At the HSE06 level, Te vacancy in BiTeO4 [C2] (remark: further charges may be stable) shows a double acceptor level (2−/−) above E$_v$ of 1.99 eV and a double acceptor level (2−/−) below E$_c$ of 1.75 eV.

According to r²SCAN+rVV10 with HSE06 band edges, the point defect Mg$_\text{In}$ in ScInTe$_3$ [#36] has an acceptor level (−/0) above E$_v$ of 0.03 eV and an acceptor level (−/0) below E$_c$ of 1.13 eV.

At the r²SCAN with HSE06 band edges level, the point defect V$_\text{La}$ in double perovskite La$_2$MgGeO$_6$ shows a triple acceptor level (3−/2−) above E$_v$ of 1.51 eV and a triple acceptor level (3−/2−) below E$_c$ of 4.48 eV.

At the HSE06 level, the point defect P$_\text{S}$ in hawleyite (CdS) shows a double donor level (+/2+) above E$_v$ of 0.44 eV, a double donor level (+/2+) below E$_c$ of 1.67 eV, a donor level (0/+) above E$_v$ of 0.65 eV, a donor level (0/+) below E$_c$ of 1.46 eV, an acceptor level (−/0) above E$_v$ of 0.86 eV and an acceptor level (−/0) below E$_c$ of 1.25 eV. In the lab, CdS (P63mc) shows a defect level above the valence band of 0.78 eV (for P, deep acceptor, substitutional) and a defect level above the valence band of 600 meV (for P, acceptor, deeper of two levels).

According to r²SCAN with HSE06 band edges, Bi on Tb's site in TbBi2O4Br [P4/mmm] (remark: further charges may be stable; 4f levels left out) has a double donor level (+/2+) above E$_v$ of 0.52 eV, a double donor level (+/2+) below E$_c$ of 1.75 eV, a donor level (0/+) above E$_v$ of 0.60 eV and a donor level (0/+) below E$_c$ of 1.68 eV.

According to DD-RSH-CAM, the point defect H$_\text{i}$ in InAsS$_4$ [#82] has a transition level (−/+) above E$_v$ of 2.16 eV and a transition level (−/+) below E$_c$ of 1.41 eV.

At the HSE06 level, the point defect K$_\text{Hf}$ in HfO$_2$ [#29] shows a transition level (3−/−) above E$_v$ of 1.71 eV and a transition level (3−/−) below E$_c$ of 4.38 eV.

According to r²SCAN with HSE06 band edges, the point defect S$_\text{Zn}$ in Zn$_4$SeS$_3$ [#215] has a double acceptor level (2−/−) above E$_v$ of 1.92 eV and a double acceptor level (2−/−) below E$_c$ of 1.11 eV.

According to r²SCAN with HSE06 band edges, the point defect Ta$_\text{Nb}$ in Li$_2$TaNbO$_6$ [#146] (remark: further charges may be stable; Its formation energy is below zero at every Fermi level, so either the crystal takes up this defect in bulk, or a competing phase that would limit it isn't listed) has a transition level (0/4+) above E$_v$ of 0.82 eV and a transition level (0/4+) below E$_c$ of 4.28 eV.

According to HSE06, the point defect V$_\text{In}$ in BaLa$_2$In$_2$O$_7$ [#136] has a transition level (+/3+) above E$_v$ of 0.67 eV, a transition level (+/3+) below E$_c$ of 3.41 eV, a donor level (0/+) above E$_v$ of 1.17 eV, a donor level (0/+) below E$_c$ of 2.92 eV, a transition level (3−/0) above E$_v$ of 1.24 eV and a transition level (3−/0) below E$_c$ of 2.85 eV.

At the r²SCAN with HSE06 band edges level, F on Si's site in diamond cubic Si [Fd-3m] shows a donor level (0/+) above E$_v$ of 0.58 eV, a donor level (0/+) below E$_c$ of 0.56 eV, an acceptor level (−/0) above E$_v$ of 1.07 eV and an acceptor level (−/0) below E$_c$ of 0.07 eV.

At the HSE06 level, the (V$_\text{Se}$ + V$_\text{Se}$) complex in cubic ZnSe shows a transition level (2+/4+) above E$_v$ of 0.44 eV, a transition level (2+/4+) below E$_c$ of 1.98 eV, a transition level (0/2+) above E$_v$ of 1.41 eV and a transition level (0/2+) below E$_c$ of 1.01 eV.

According to HSE06, the point defect V$_\text{O}$ in CsSm(CO$_3$)$_2$ [#15] (8f site at (0.24, 0.47, 0.37)) (remark: 4f levels left out) has a transition level (0/2+) above E$_v$ of 2.86 eV, a transition level (0/2+) below E$_c$ of 3.19 eV, an acceptor level (−/0) above E$_v$ of 5.65 eV and an acceptor level (−/0) below E$_c$ of 0.39 eV.

At the HSE06 level, Al on N's site in ScAlN2 [Pmc21] (site 2a at 0 0.18 0.56) (remark: further charges may be stable) shows a transition level (3+/4+) above E$_v$ of 1.68 eV, a transition level (3+/4+) below E$_c$ of 2.54 eV, a triple donor level (2+/3+) above E$_v$ of 2.36 eV, a triple donor level (2+/3+) below E$_c$ of 1.87 eV, a transition level (0/2+) above E$_v$ of 2.96 eV and a transition level (0/2+) below E$_c$ of 1.26 eV.

According to HSE06, the point defect V$_\text{Mg}$ in MgB$_2$C$_2$ [#64] (8f site at (0, 0.22, 0.49)) has an acceptor level (−/0) above E$_v$ of 0.06 eV, an acceptor level (−/0) below E$_c$ of 1.83 eV, a double acceptor level (2−/−) above E$_v$ of 0.22 eV and a double acceptor level (2−/−) below E$_c$ of 1.67 eV.

At the HSE06 level, the point defect V$_\text{O}$ in Al$_2$Si$_2$O$_7$ [#15] (8f site at (0.21, 0.42, 0.11)) (remark: further charges may be stable) shows a transition level (0/2+) above E$_v$ of 3.53 eV and a transition level (0/2+) below E$_c$ of 3.66 eV.

At the r²SCAN with HSE06 band edges level, the point defect H$_\text{i}$ in Lu$_3$Ga$_5$O$_{12}$ [#230] shows a transition level (−/+) above E$_v$ of 4.30 eV and a transition level (−/+) below E$_c$ of 0.90 eV.

According to HSE06, interstitial H in Na2S2O3 [P21/c] has a transition level (−/+) above E$_v$ of 2.65 eV and a transition level (−/+) below E$_c$ of 3.04 eV.

At the HSE06 level, the point defect F$_\text{O}$ in BaCl$_2$·H$_2$O [#62] shows a transition level (−/+) above E$_v$ of 3.01 eV and a transition level (−/+) below E$_c$ of 3.61 eV.

According to r²SCAN with HSE06 band edges, the point defect Mg$_\text{Ti}$ in Mg$_2$Ti$_3$O$_8$ [#186] (remark: further charges may be stable) has a double acceptor level (2−/−) above E$_v$ of 1.67 eV and a double acceptor level (2−/−) below E$_c$ of 2.72 eV.

At the HSE06 level, the point defect Li$_\text{Sr}$ in SrMg$_3$TiN$_4$ [#88] (remark: further charges may be stable) shows an acceptor level (−/0) above E$_v$ of 0.32 eV and an acceptor level (−/0) below E$_c$ of 3.28 eV.

According to HSE06, the point defect H$_\text{i}$ in pyrochlore Tm$_2$Ti$_2$O$_7$ (remark: further charges may be stable; 4f levels left out) has a transition level (−/+) above E$_v$ of 3.51 eV and a transition level (−/+) below E$_c$ of 0.90 eV.

According to DD-RSH-CAM, the point defect V$_\text{Se}$ in 2H-WSe$_2$ [#194] has an acceptor level (−/0) above E$_v$ of 1.19 eV and an acceptor level (−/0) below E$_c$ of 0.33 eV.

At the r²SCAN with HSE06 band edges level, interstitial Zr in Sr2Zr7O16 [R-3] (remark: further charges may be stable) shows a transition level (3+/4+) above E$_v$ of 3.59 eV, a transition level (3+/4+) below E$_c$ of 2.08 eV, a triple donor level (2+/3+) above E$_v$ of 3.64 eV, a triple donor level (2+/3+) below E$_c$ of 2.03 eV, a double donor level (+/2+) above E$_v$ of 4.17 eV and a double donor level (+/2+) below E$_c$ of 1.50 eV.